DFT results

| Crystal | System | Method | Remark | Result |
|---|---|---|---|---|
| wurtzite ZnO | vacancy–copper complex (V(Zn)–Cu(Zn)), charge +1, spin 2, about C1 symmetry, nucleus: O with 3 Zn at 2.01 Å, 5.11 Å from the atom with the most spin | r2SCAN on HSE06 geometries | the ground state is unsure; sensitive to the k-mesh; in a test radical the isotropic part was over 25% off the all-electron value | isotropic hyperfine parameter a for ¹⁷O -17.4 MHz; ¹⁷O dipolar hyperfine coupling T (A∥ = a_iso + 2T) -20.4 MHz |
| glassy InGaZnO4 | O atom (bonded to 1 Ga and 2 Zn; 2.84 Å from the defect) at an O vacancy (charge 0; the missing O was bonded to 2 In, 1 Ga and 1 Zn; nearest metals In at 1.8 Å, Zn at 1.9 Å, Ga at 2.2 Å, In at 2.7 Å and Zn at 3.2 Å) | r2SCAN | such values missed their lab check; a learned potential made the glass | ¹⁷O quadrupolar coupling constant C_Q 5.62 MHz; asymmetry ηQ of the quadrupole coupling tensor 0.23 |
| reaction Ni(dmap)2* → Ni(CH3N(CH3)CH2C(CH3)O)(dmap)* + H* on Ni/Si-terminated NiSi(111) | dmap: 1-dimethylamino-2-propoxide | harmonic transition-state theory on optB88-vdW//rev-vdW-DF2 | the same calculation in rev-vdW-DF2 missed its lab check on barriers | lg(k_fwd/s⁻¹) at 200 °C 5.4; lg(k_fwd/s⁻¹) at 300 °C 6.9; lg(k_fwd/s⁻¹) at 400 °C 8.0; log10 of the reverse rate constant in s⁻¹ at 300 °C, per site at unit coverages -7.7; log10 of the reactive sticking probability at 300 °C 0.0 |
| thiophene adsorbed on Co(0001), with a full layer of H in fcc hollows | coverage 1.19 per nm², intact | rev-vdW-DF2 | not checked against measurements; at best metastable, as a reacted form is lower in r2SCAN+rVV10 | adsorption energy E_ads (negative = exothermic) -0.43 eV |
| InMe3 adsorbed on a free monolayer of h-BN | coverage 0.74 per nm², intact | RPBE-D3//r2SCAN+rVV10 | not checked against measurements | adsorption energy E_ads (negative = exothermic) -0.48 eV |
| polar orthorhombic (Pca21) HfO2 with 12.5% Ce on the cation sites, the dopants filling adjacent cation planes in turn, normal to the a axis | stress-free, Hf28Ce4O64 cell | HSE06 | - | average clamped static dielectric constant 23.3; clamped static relative permittivity along a (long axis) 20.1; static relative permittivity εr along the b axis at constant strain 24.8; static dielectric constant parallel to the polarization axis c at constant strain 25.0 |
| substitutional nitrogen impurity (N_O) in amorphous In-Ga-Zn-O of composition In:Ga:Zn = 1:1:4 | mean over sites, Fermi level at the conduction band minimum, against ½N2 and ½O2 | DD-PBE0 | a learned potential made the glass; not checked against measurements, and a related check on crystals missed | charged-state formation energy (q = +1) 5.98 eV; charged-state formation energy (q = -1) 3.60 eV |
| nitrogen substituting for oxygen in amorphous indium gallium oxide with In:Ga = 1:2 | at an O site originally bonded to Ga at 1.83 Å, In at 2.06 Å, In at 2.15 Å | DD-PBE0 | a learned potential made the glass; not checked against measurements, and a related check on crystals missed; one site in one model | E_CBM - E(-/+) 1.39 eV; E(-/+) - E_VBM 2.53 eV |
| gas-phase ligand exchange Hf(N(CH3)2)4 + BH3 → HfH(N(CH3)2)3 + BH2N(CH3)2 | - | transition-state theory with Eckart tunneling on ωB97M-V//ωB97X-D3(BJ) | not checked against measurements; in ωB97M-V at 300 °C it's limited by collisions, so only an upper bound; overstated, as the saddle lies below the reactants; the pair may be trapped as a complex | log10 of the high-pressure-limit rate constant (cm³ molecule⁻¹ s⁻¹) at 100 °C -9.2; log10 of the high-pressure-limit rate constant (cm³ molecule⁻¹ s⁻¹) at 200 °C -9.2; log10 of the high-pressure-limit rate constant (cm³ molecule⁻¹ s⁻¹) at 300 °C -9.1; log10 of the high-pressure-limit rate constant (cm³ molecule⁻¹ s⁻¹) at 400 °C -9.1 |
| a-In-Zn-O (cation ratio In:Zn = 5:1) | Zn atom (bonded to 4 O; 2.02 Å from the defect) at an O vacancy (charge +2; the missing O was bonded to 2 In and 1 Zn; nearest metals In at 1.9 Å, Zn at 2.0 Å, In at 2.2 Å, In at 3.0 Å and In at 3.2 Å) | r2SCAN | not checked against measurements; a learned potential made the glass; the structure isn't a minimum in HSE06; without the cell's charged background, about 0.2 eV higher per unit of positive charge; with the core hole its sign may differ | initial-state chemical shift of the Zn 1s binding energy from its mean in the defect-free film 0.04 eV; initial-state zinc 1s core-electron binding energy minus that of the same atom without the defect 0.37 eV |
| methylated silica glass (SiCOH) with three Si atoms per methyl group (simulation cell Si30C10O55H30) | one CO2 molecule | PBE0-D3(BJ) on r2SCAN+rVV10 geometries | not checked against measurements; the glass is a bond-switching model; in some cells one of the path's saddles is unconfirmed, so the barrier may be too low | gas permeation barrier, taken as the maximum insertion energy along the easiest path through the glass with respect to the free gas (median of 5 supercells) 0.34 eV; 5-cell median of the bottleneck energy on the easiest diffusion path through the glass, relative to the most stable site 0.71 eV |
| gaseous SiCpF⁺ | doublet, cation of: (cyclopentadienyl)fluorosilicon | ωB97X-D3(BJ) | - | zero-point vibrational energy (ZPVE) 2.400 eV |